scalar-relativistic r²SCAN run on neutral P atom interacting with a neutral Sb atom in vacuum, zero of energy at infinitely separated atoms, lowest electronic state obtained (remark: not checked against measurements; the basis may hold a barely bound electron too tightly) finished: interaction energy (0.4 Å apart) = 2633.9 eV
scalar-relativistic r²SCAN run on single gas-phase pair of neutral Rb atoms, zero of energy at infinitely separated atoms, lowest electronic state obtained (remark: not checked against measurements) finished: interaction energy (3.5 Å apart) = -0.094 eV
scalar-relativistic ωB97M-V run on neutral Mg atom interacting with a neutral Se atom in vacuum, zero of energy at infinitely separated atoms, lowest electronic state obtained (remark: not checked against measurements) finished: interaction energy (1.8 Å apart) = 0.800 eV, interaction energy (2 Å apart) = -1.070 eV, interaction energy (2.2 Å apart) = -1.602 eV
scalar-relativistic ωB97M-V run on neutral V atom interacting with a neutral Rb atom in vacuum, zero of energy at infinitely separated atoms, lowest electronic state obtained (remark: not checked against measurements) finished: interaction energy (2 Å apart) = 2.296 eV, interaction energy (2.2 Å apart) = 1.064 eV, interaction energy (2.4 Å apart) = 0.236 eV, interaction energy (2.6 Å apart) = -0.278 eV, interaction energy (2.8 Å apart) = -0.586 eV
scalar-relativistic LDA run on an isolated pair of neutral Rh and Cd atoms, lowest electronic state found, relative to the separate atoms (remark: not checked against measurements) finished: interaction energy (2.4 Å apart) = -1.685 eV
scalar-relativistic CCSD(T) run on an isolated pair of neutral Y and Cd atoms, lowest electronic state found, relative to the separate atoms (remark: not checked against measurements; less sure, as one determinant describes the pair poorly) finished: interaction energy (2.4 Å apart) = 1.459 eV
scalar-relativistic CCSD(T) run on neutral Li atom interacting with a neutral Ir atom in vacuum, zero of energy at infinitely separated atoms, lowest electronic state obtained (remark: not checked against measurements; lacks spin-orbit coupling, which matters here) finished: interaction energy (0.7 Å apart) = 120.1 eV, interaction energy (0.8 Å apart) = 71.47 eV, interaction energy (0.9 Å apart) = 42.81 eV, interaction energy (1 Å apart) = 25.77 eV, interaction energy (1.1 Å apart) = 15.70 eV, interaction energy (1.2 Å apart) = 9.792 eV
scalar-relativistic PBE0 run on neutral Ar atom interacting with a neutral Ni atom in vacuum, zero of energy at infinitely separated atoms, lowest electronic state obtained (remark: not checked against measurements) finished: interaction energy (0.5 Å apart) = 966.8 eV, interaction energy (0.6 Å apart) = 527.7 eV, interaction energy (0.7 Å apart) = 287.7 eV, interaction energy (0.8 Å apart) = 165.2 eV, interaction energy (0.9 Å apart) = 100.1 eV, interaction energy (1 Å apart) = 63.11 eV
scalar-relativistic ωB97M-V run on neutral Y atom interacting with a neutral Ba atom in vacuum, zero of energy at infinitely separated atoms, lowest electronic state obtained (remark: not checked against measurements) finished: interaction energy (1.4 Å apart) = 64.83 eV, interaction energy (1.5 Å apart) = 45.37 eV, interaction energy (1.6 Å apart) = 31.86 eV, interaction energy (1.8 Å apart) = 15.58 eV, interaction energy (2 Å apart) = 7.533 eV, interaction energy (2.2 Å apart) = 3.448 eV
scalar-relativistic PBE0 run on neutral Cr atom interacting with a neutral Lu atom in vacuum, zero of energy at infinitely separated atoms, lowest electronic state obtained (remark: not checked against measurements) finished: interaction energy (2.2 Å apart) = 0.153 eV, interaction energy (2.4 Å apart) = -0.382 eV
scalar-relativistic LDA run on an isolated pair of neutral Ga and Ru atoms, lowest electronic state found, relative to the separate atoms (remark: not checked against measurements) finished: interaction energy (1.3 Å apart) = 33.17 eV, interaction energy (1.4 Å apart) = 19.70 eV, interaction energy (1.5 Å apart) = 10.89 eV, interaction energy (1.6 Å apart) = 5.039 eV, interaction energy (1.8 Å apart) = -0.915 eV, interaction energy (2 Å apart) = -2.988 eV
scalar-relativistic MP2 run on neutral Sr atom interacting with a neutral Y atom in vacuum, zero of energy at infinitely separated atoms, lowest electronic state obtained (remark: not checked against measurements) finished: interaction energy (0.3 Å apart) = 9326.1 eV, interaction energy (0.35 Å apart) = 6218.2 eV, interaction energy (0.6 Å apart) = 1244.4 eV, interaction energy (0.7 Å apart) = 741.1 eV, interaction energy (0.8 Å apart) = 472.2 eV, interaction energy (0.9 Å apart) = 311.1 eV
scalar-relativistic ωB97M-V run on neutral Ge atom interacting with a neutral Y atom in vacuum, zero of energy at infinitely separated atoms, lowest electronic state obtained (remark: not checked against measurements) finished: interaction energy (0.7 Å apart) = 607.1 eV, interaction energy (0.8 Å apart) = 363.1 eV, interaction energy (0.9 Å apart) = 229.5 eV, interaction energy (1 Å apart) = 149.9 eV, interaction energy (1.1 Å apart) = 99.19 eV, interaction energy (1.2 Å apart) = 65.84 eV
scalar-relativistic ωB97M-V run on an isolated pair of neutral Be and Sr atoms, lowest electronic state found, relative to the separate atoms (remark: not checked against measurements) finished: interaction energy (0.8 Å apart) = 95.66 eV, interaction energy (0.9 Å apart) = 64.25 eV, interaction energy (1 Å apart) = 43.33 eV, interaction energy (1.1 Å apart) = 29.51 eV, interaction energy (1.2 Å apart) = 20.50 eV, interaction energy (1.3 Å apart) = 14.67 eV
scalar-relativistic PBE0 run on neutral Si atom interacting with a neutral Pd atom in vacuum, zero of energy at infinitely separated atoms, lowest electronic state obtained (remark: not checked against measurements) finished: interaction energy (0.5 Å apart) = 1201.5 eV, interaction energy (0.6 Å apart) = 685.5 eV, interaction energy (0.7 Å apart) = 416.7 eV, interaction energy (0.8 Å apart) = 261.2 eV, interaction energy (0.9 Å apart) = 161.8 eV, interaction energy (1 Å apart) = 98.09 eV
scalar-relativistic PBE0 run on neutral V atom interacting with a neutral Cd atom in vacuum, zero of energy at infinitely separated atoms, lowest electronic state obtained (remark: not checked against measurements) finished: interaction energy (0.25 Å apart) = 11246.2 eV, interaction energy (0.3 Å apart) = 7282.8 eV, interaction energy (0.35 Å apart) = 4898.7 eV, interaction energy (0.4 Å apart) = 3424.1 eV, interaction energy (0.45 Å apart) = 2467.8 eV, interaction energy (0.5 Å apart) = 1829.4 eV